First-principles data

the study of doping limits (r2SCAN+rVV10, against HSE06's band edges) run on InS in P63/mmc finished: p-type pinning level E_pin − E_VBM = 0.12 eV, CBM energy minus n-type Fermi-level pinning energy = -0.76 eV
the study of doping limits (r2SCAN, against HSE06's band edges) run on ZrTi2O6 in Pbcn finished: p-type pinning level E_pin − E_VBM = 1.61 eV, CBM energy minus n-type Fermi-level pinning energy = 0.05 eV
the study of doping limits (r2SCAN, against HSE06's band edges) run on MgCu2SiSe3S in No. 31 finished: p-type pinning level E_pin − E_VBM = 0.19 eV, CBM energy minus n-type Fermi-level pinning energy = 1.45 eV
the study of doping limits (r2SCAN, against HSE06's band edges) run on magnesium cadmium zinc telluride MgCdZn2Te4 in No. 82 finished: p-type pinning level E_pin − E_VBM = -0.17 eV, CBM energy minus n-type Fermi-level pinning energy = 0.16 eV, doping limit (lesser of n-type and p-type) = -0.17 eV